Calculated properties

At the HSE06 level, KNpSn<sub>2</sub>Cl<sub>8</sub> [No. 2] shows a calculated bandgap energy of 3.3 eV.

According to r²SCAN, SrIrZn [No. 74] has a ΔH<sub>f</sub> of -0.3 eV/atom.

At the r²SCAN+rVV10 level, rhombohedral graphite (C) [No. 166] shows an orbital-resolved DOS at E<sub>F</sub> for C 2p (eV⁻¹ per C atom) of 0.002.

At the r²SCAN level, ScFeRuP<sub>2</sub> [No. 119] shows a ρ × λ (worst axis) of 18.2 ×10⁻¹⁶ Ω m².